First-principles data

At the HSE06 + spin-orbit coupling level, the AlAsSb (Sb content 18.75%)/AlGaAs (Al content 68.75%) heterojunction, (001) orientation, at the in-plane lattice constant of AlAs₀.₈₁₂₅Sb₀.₁₈₇₅ shows a conduction-band edge of the second layer above that of the first layer of 0.052 eV.
At the HSE06 + spin-orbit coupling level, the InAlP (In content 56.25%)/Ge heterojunction, (110) orientation, at the in-plane lattice constant of Ge (remark: this method failed a lab check: barrier for electrons) shows a conduction-band edge of the second layer above that of the first layer of -0.199 eV.
At the HSE06 + spin-orbit coupling level, the GaPSb (Sb content 75%)/InP heterojunction, (001) orientation, at the in-plane lattice constant of InAs₀.₅₆₂₅P₀.₄₃₇₅ (remark: the electron barrier from the first layer into the second and hole barrier from the first layer into the second missed their lab checks) shows a conduction-band edge of the second layer above that of the first layer of -0.316 eV.
According to HSE06 + spin-orbit coupling, the AlAsSb (Sb content 37.5%)/Al₀.₂₅Ga₀.₇₅As₀.₃₇₅Sb₀.₆₂₅ heterojunction, (001) orientation, at the in-plane lattice constant of InP has a conduction-band edge of the second layer above that of the first layer of 0.009 eV and a calculated energy gap of the second layer of 1.030 eV.
At the HSE06 + spin-orbit coupling level, AlAs0.6875P0.3125/In0.4375Al0.5625P on GaAs(110) shows a conduction-band edge of the second layer above that of the first layer of 0.138 eV.
At the HSE06 + spin-orbit coupling level, the In₀.₀₆₂₅Al₀.₉₃₇₅P₀.₄₃₇₅Sb₀.₅₆₂₅/InP heterojunction, (001) orientation, at the in-plane lattice constant of InP (remark: the electron barrier from the first layer into the second and hole barrier from the first layer into the second missed their lab checks) shows a conduction-band edge of the second layer above that of the first layer of -0.542 eV.
According to HSE06 + spin-orbit coupling, the MgS/ZnSTe (Te content 31.25%) heterojunction, (001) orientation, at the in-plane lattice constant of GaAs (remark: the hole barrier from the first layer into the second missed its lab check) has a conduction-band edge of the second layer above that of the first layer of -0.381 eV.
According to HSE06 + spin-orbit coupling, the GaN/InAlN (In content 25%) heterojunction, (0001) orientation, at the in-plane lattice constant of ZnO (remark: the electron barrier from the first layer into the second missed its lab check) has a conduction-band edge of the second layer above that of the first layer of 0.117 eV.